- AlF3 in amorphous form, reaction AlBr2* + F* + HBr(g) → AlBr3* + HF(g) at a top Al atom (originally bonded to 5 F), 1.39 nm² cell: rev-vdW-DF2//r2SCAN+rVV10 (remark: not checked against measurements; a state may be metastable; one site of one small amorphous model) reaction energy of the ligand's uptake 1.12 eV
- acetylacetone (enol) adsorbed on Mo(110), with half a layer of O in threefold hollows (2×1), coverage 0.89 per nm², intact: r2SCAN+rVV10 (remark: at best metastable, as a reacted form is lower in r2SCAN+rVV10) net Bader charge on the adsorbate 0.04 e, work function change on adsorption -1.41 eV
- Mo2N in I4_1/amd, No. 141, tungsten replacing molybdenum, rich limits set by the pure elements or spontaneous vacancies, ignoring other compounds: DFT (r2SCAN) (remark: not checked against measurements; the host's order may not be its lowest; the perfect host can distort, which makes this less sure; may not be converged with the cell's size) solution energy (Mo-rich, W from bulk W) -0.49 eV, solution energy (N-rich, W from bulk W) -0.51 eV
- Si(111), with one H on each top Si atom, etch step (*Si)2SiF2 + F2(g) → (*Si)SiF3 + *SiF (F2 breaking the Si-Si back bond; once the site has reacted with 1 HF), 1.15 nm² cell: RPBE//r2SCAN+rVV10 (remark: not checked against measurements; a ligand bridges two atoms, which the equation doesn't show; other bonds change too) reaction energy (from the separated reactants to the product) -5.00 eV
- gas-phase reaction NHCHCHNH → NHCHCN + H2: transition-state theory on CCSD(T)//PBE0-D3(BJ) with Lindemann falloff (remark: the same calculation in ωB97M-V missed its lab check on main-group rates) log10 of the rate constant in s⁻¹ (300 °C, in 100 Pa of N2) -23.0
- reaction SiH2Cl2(g) + SiHCl3(g) → SiHCl2SiCl3(g) + H2(g): ωB97X-D3(BJ) activation entropy at 298 K and 1 bar (from separated reactants, singlet path) -153.6 J/(mol K), zero-point contribution to the activation enthalpy (from separated reactants, singlet path) -5.0 kJ/mol
- low quartz (O2Si), vacancy–lithium complex (V_Si–Li_i), charge -2, spin 1/2, about C1 symmetry, nucleus: Si with 4 O at 1.60 to 1.64 Å, 1.6 Å from the atom with the most spin: DD-PBE0 on HSE06 geometries (remark: HSE06, which gave the structure, may spread the hole too far; the isotropic part lacks core polarization) isotropic ²⁹Si hyperfine coupling a 36.4 MHz, axial ²⁹Si hyperfine coupling b (A∥ = a + 2b) 1.23 MHz
- bare Cu(111), reaction SiPh(OMe)3 → C9H13O3Si* + H* (by C-H scission; SiPh(OMe)3 = trimethoxy(phenyl)silane), 1.48 nm² cell, gas at 10 Pa: transition-state theory on optB88-vdW//r2SCAN+rVV10 (remark: r2SCAN+rVV10 missed its lab check on sticking probabilities) Arrhenius activation energy of the reaction from the adsorbed state (250 °C) 1.21 eV, log10 of the rate constant of the reaction from the adsorbed state in s⁻¹ (250 °C) 1.4, log10 of the reverse rate constant in s⁻¹ (250 °C) 6.7, log10 of the reaction probability per collision (250 °C) -9.7
- dissociative attachment process e + MoO2H → H + MoO2⁻ in the gas phase: ωB97M-V//ωB97X-D3(BJ) (remark: not checked against measurements) thermochemical threshold energy at 0 K 0.94 eV
- gaseous CoH(CO)2, name: dicarbonylhydridocobalt: ωB97X-D3(BJ) Hirshfeld charge on the Co atom 0.11 e, Hirshfeld charge on the H atom -0.19 e, Hirshfeld charge on each carbonyl ligand 0.04 e, Hirshfeld spin population on the Co atom 1.99, Hirshfeld spin population on the H atom 0.02, lowest Hirshfeld spin population on one carbonyl ligand -0.01
- reaction RuF4* → RuF3* + F* on Al-terminated RuAl(100) precovered with 11.2 F per nm², 1.07 nm² cell: harmonic transition-state theory on r2SCAN+rVV10//rev-vdW-DF2 (remark: the same calculation in rev-vdW-DF2 missed its lab check on clean surfaces' barriers; the surface itself rearranges; the layer rearranges into a higher form than its reference, and a lower one may exist; may include the slab's own magnetism) log10 of the forward rate constant in s⁻¹ (200 °C) 4.7, log10 of the forward rate constant in s⁻¹ (300 °C) 6.4, log10 of the forward rate constant in s⁻¹ (400 °C) 7.6, log10 of the backward rate constant in s⁻¹ (300 °C, per site at unit coverages) 13.1
- insertion reaction SiCl4 + SiF2 → SiCl3SiClF2 in the gas phase: transition-state theory with Eckart tunneling on ωB97M-V//ωB97X-D3(BJ) (remark: this method missed its lab check on rates; may be far slower at low pressure) log10 of the rate constant in cm³ molecule⁻¹ s⁻¹ (100 °C, high-pressure limit) -25.4, log10 of the rate constant in cm³ molecule⁻¹ s⁻¹ (200 °C, high-pressure limit) -23.1, log10 of the rate constant in cm³ molecule⁻¹ s⁻¹ (300 °C, high-pressure limit) -21.5, log10 of the rate constant in cm³ molecule⁻¹ s⁻¹ (400 °C, high-pressure limit) -20.4
- sinoite (N2OSi2), tungsten replacing silicon: DD-RSH-CAM distance from the W atom to its nearest neighbour, O (charge -2) 1.70 Å, displacement of the W atom from the lattice site (charge -2) 0.77 Å, distance from the W atom to its nearest neighbour, O (charge -3) 1.97 Å, displacement of the W atom from the lattice site (charge -3) 0.66 Å
- amorphous Si3N4 with 4.3 NH2 and 4.3 NH per nm², reaction [C2HN3]H* + RuO4 → [C2HN3]ORuO2(OH)* at a full inhibitor layer of 1,2,4-triazole (bound by triazole + NH2* → C2H2N3* + NH3; 3.4 per nm²), 1.16 nm² cell, gas at 10 Pa: transition-state theory on HSE06-D3(BJ)//r2SCAN+rVV10 (remark: not checked against measurements; its edge-sharing tetrahedra may be unusually reactive; one patch of a glass that a learned potential made; the slab has a lower form; with estimated vibrations) log10 of the net rate per site in s⁻¹, ignoring competing reactions (150 °C) -7.1, log10 of the net rate per site in s⁻¹, ignoring competing reactions (250 °C) -5.7, log10 of the net rate per site in s⁻¹, ignoring competing reactions (350 °C) -4.7
- incorporated water (one molecule, as H2O or two hydroxyls) in InGaZnO4 glass cooled at 3 K ps⁻¹, at a site beside a void where it rests at charge 0 as two hydroxyls, with O bonded to Ga at 1.91 Å, Zn at 2.01 Å, Zn at 2.09 Å, and O bonded to Ga at 2.01 Å, In at 2.26 Å: hybrid DFT (HSE06) (remark: a learned potential made the glass; not checked against measurements, and a related check on crystals missed; one site in one model) energy as two hydroxyls less that as the whole molecule -1.19 eV
- antipolar Pbca phase of ZrO2 with uncompensated oxygen vacancies at 6.25% of the oxygen sites, stress-free, Zr32O60 cell: DFT (r2SCAN) (remark: not checked against measurements) shortest edge of the pseudocubic cell 5.051 Å, middle edge of the pseudocubic cell 5.058 Å, longest edge of the pseudocubic cell 5.270 Å
- Al3Ir in P63/mmc, randomly placed Ir atoms on Al sites, 6.2 per 100 lattice sites, or 8% of the Al sites: DFT (PBEsol) (remark: the perfect host distorts too; many defects may have changed form on relaxing) density 8.57 g/cm³, volume change from the perfect crystal with as many sites (uncertain by 0.5 points or more) 0.0 %
- isolated neutral As–Mo diatomic system, lowest electronic state found, relative to the separate atoms: scalar-relativistic MP2 (remark: not checked against measurements) interaction energy (1 Å apart) 159.5 eV, interaction energy (1.1 Å apart) 103.1 eV, interaction energy (1.3 Å apart) 42.49 eV, interaction energy (1.4 Å apart) 26.45 eV, interaction energy (1.5 Å apart) 15.52 eV, interaction energy (1.6 Å apart) 8.302 eV
- the reaction SiH2* → SiH* + H* on Si-terminated HfSi(210) (axes b < c < a): harmonic transition-state theory on rev-vdW-DF2 (remark: this method missed its lab check on barriers) log10 of the forward rate constant in s⁻¹ (200 °C) 7.9, log10 of the forward rate constant in s⁻¹ (300 °C) 8.9, log10 of the forward rate constant in s⁻¹ (400 °C) 9.6, log10 of the backward rate constant in s⁻¹ (300 °C, per site at unit coverages) 11.1
- a-HfO2 with a surface OH coverage of 6.7 per nm², reaction O-H* + Hf(MeCp)2Me(OMe) → O-Hf(MeCp)2(OMe)* + CH4 (Hf(MeCp)2Me(OMe) = methoxo(methyl)bis(methylcyclopentadienyl)hafnium) at a full inhibitor layer of (dimethylamino)trimethylsilane (bound by SiMe3(NMe2) + H* → SiC3H9* + C2H7N; 2.5 per nm²), less one molecule per cell,, 1.19 nm² cell: rev-vdW-DF2//r2SCAN+rVV10 (remark: not checked against measurements; a spectator ligand has slipped on or left its metal; an unconfirmed saddle; one patch of a glass that a learned potential made) transition-state energy (relative to the separated reactants) 0.65 eV, activation barrier (from the adsorbed state) 1.60 eV, shift of the transition-state energy by the inhibitor (inhibited less uninhibited surface, each at its best site) 1.05 eV
- fluorine at the coincidence-lattice interface of iridium (111) with the (0001) face of β-phase Si3N4, most stable interstitial site, one solute atom per 1.60 nm², matched at 25:3 surface cells, rotated by 30°, Si3N4 strained by 3.2% and 3.2%: DFT (r2SCAN) (remark: not checked against measurements; an idealized interface, with no sites tried inside the Si3N4) segregation energy from a substitutional site in bulk Ir (negative if bound) -4.21 eV
- borophosphosilicate glass (Si28B6P4O75, B:P:Si = 3:2:14), one triplet O2 molecule, at one cell's lowest site, centred 3.01 Å from the nearest atom of the undisturbed glass, closest contact O to O 2.91 Å: PBE0-D3(BJ) on r2SCAN+rVV10 geometries (remark: not checked against measurements; the glass is a bond-switching model; the search can miss sites where the gas takes an electron or reacts) solution energy (from the free gas, negative if bound) -0.16 eV
- O loss from POBr3⁺ to give PBr3⁺ in the gas phase: ωB97M-V//ωB97X-D3(BJ) (remark: not checked against measurements) dissociation energy at 0 K 3.85 eV
- the gas-phase reaction cyclo[C(CH(CH3)2)CH2CH2C(CH3)CHCH] → cyclo[C(CH3)CH2CH2C(CHCH3)CHCH] + CH3: a collision-limit estimate on ωB97M(2)//PBE0-D3(BJ) with Lindemann falloff (remark: not checked against measurements) log10 of an upper bound on the rate constant in s⁻¹ (300 °C, in 100 Pa of N2) -7.1